tetragonal Nb<sub>2</sub>Si (space group I4/mcm), (100)-oriented surface, 12.3 Å film | DFT (PBEsol) | density of states within about 0.2 eV of the Fermi level: 0.893 states/eV per atom
monoclinic Nb<sub>5</sub>AlSn<sub>2</sub> (space group C2/c), Ta replacing Nb (15-fold site), 1 in 20 | r2SCAN meta-GGA | mean distance from the doped site to its 15 nearest neighbours: 3.128 Å | change in volume per atom: 0.019 %
monoclinic Ga<sub>7</sub>P<sub>3</sub>Sb<sub>4</sub> (space group Cm), B replacing Ga (site 1 of 7), 1 in 21 | HSE06 hybrid DFT (remark: doubtful: it includes the strain energy of another functional's geometry) | substitution energy: 1.17 eV
tetragonal Hf<sub>2</sub>Fe<sub>2</sub>Zn (space group P4/mbm) | r2SCAN meta-GGA | density of states within about 0.4 eV of the Fermi level: 0.812 states/eV per atom | spin polarisation near the Fermi level: -9.43 % | largest spin moment on one atom: 2.250 μB